DFT results

r2SCAN predicts that a lanthanum atom occupying a silicon lattice site in rhodium silicide in Pnma (rich limits from the elemental reference phases or the onset of spontaneous vacancy formation, neglecting secondary compound phases) (remark: not checked against measurements; may not be converged with the cell's size) has a solution energy of La under Rh-rich conditions, relative to bulk La of 1.28 eV and a solution energy of La under Si-rich conditions, relative to bulk La of 2.98 eV.
r2SCAN gives argon at an interstitial site in tantalum nitride in P-6m2 (Ar replaces N and the displaced N goes off-lattice (lowest-energy site), 6 Ta/4 N neighbours, vs. Ar gas) (remark: not checked against measurements; the small cell strains the interstitial, raising its energy; a lower, broken-up form of the interstitial isn't counted) an E<sub>sol</sub> (no ZPE) of 17.08 eV and a ZPE-corrected solution energy of 17.15 eV.
HSE06 on r2SCAN geometries predicts that an extra Rh atom in amorphous SnO2 (charge +3, Fermi level at mid-gap, mean over cells' lowest sites) (remark: not checked against measurements; a learned potential made the glass; charge or spin leaves the guest in some cells; an electronic state is unsure; this method may prefer other sites) has a solution energy relative to an isolated Rh atom of -7.21 eV.
r2SCAN gives an osmium atom occupying a tungsten lattice site in tungsten disilicide in I4/mmm (remark: not checked against measurements; may not be converged with the cell's size) a defect formation energy of dissolved Os, chemical potentials fixed by bulk Os and bulk W of 0.74 eV.
PBEsol on r2SCAN geometries predicts that indium at an interstitial site in Ti<sub>2</sub>CN in I4<sub>1</sub>/amd (alloy with ordered site occupancies) (remark: not checked against measurements; it pushes an atom of N off its site) has a dissolution energy of In, referenced to bulk In of 12.28 eV.
r2SCAN+rVV10 on r2SCAN geometries gives one additional Sn atom in an H-free amorphous SiOC network with 9% C (charge state 0, ground-state site in each structural model, averaged over models) (remark: not checked against measurements; the glass is a bond-switching model) a heat of solution relative to bulk Sn of 0.97 eV and a solution energy relative to an isolated Sn atom of -2.41 eV.
optB86b-vdW on r2SCAN geometries predicts that iridium at an interstitial site in niobium diboride in P6/mmm (remark: not checked against measurements; it pushes an atom of B off its site) has a dissolution energy of Ir, referenced to bulk Ir of 6.39 eV.
PBEsol on rescaled r2SCAN geometries gives phosphorus at an interstitial site in trimolybdenum silicide in Pm-3n (most stable configuration, P chemical potential from PH<sub>3</sub> (reactant) and H<sub>2</sub> (product)) (remark: not checked against measurements) an E<sub>sol</sub> (no ZPE) of 5.15 eV and a solution energy including r2SCAN zero-point energy of 4.99 eV.
optB86b-vdW on r2SCAN geometries predicts that Zn on Ta's site in TiTaN2 in I41/amd (an ordered alloy) (remark: not checked against measurements) has a defect formation energy of dissolved Zn, chemical potentials fixed by bulk Zn and bulk Ta of 2.30 eV.
PBEsol on r2SCAN geometries predicts that molybdenum interstitial in amorphous Zr<sub>2</sub>Al<sub>2</sub>O<sub>7</sub> (charge +6, Fermi level at the gap centre, ⟨lowest-energy site⟩ averaged over the simulation cells) (remark: not checked against measurements; a learned potential made the glass) has a heat of solution relative to bulk Mo of 2.94 eV and a solution energy relative to an isolated Mo atom of -4.18 eV.
PBEsol on r2SCAN geometries gives a magnesium atom occupying a niobium lattice site in Nb<sub>4</sub>N<sub>3</sub> in I4/mmm (most favorable crystallographically distinct site, rich conditions limited only by the pure elements or spontaneous vacancies, no other intermetallics or compounds included) (remark: not checked against measurements) a solution energy of Mg under Nb-rich conditions, relative to bulk Mg of 0.49 eV and a solution energy of Mg under N-rich conditions, relative to bulk Mg of -1.55 eV.
rev-vdW-DF2 on r2SCAN+rVV10 geometries gives one Ar atom in ZrSiO<sub>4</sub> in non-crystalline form (deepest energy well in a single cell, centered 2.42 Å from the closest atom of the undisturbed matrix, with a closest contact of 2.65 Å between Ar and O) (remark: not checked against measurements; a learned potential made the glass) an incorporation energy E<sub>inc</sub> (free-gas reference, negative means bound) of 0.62 eV.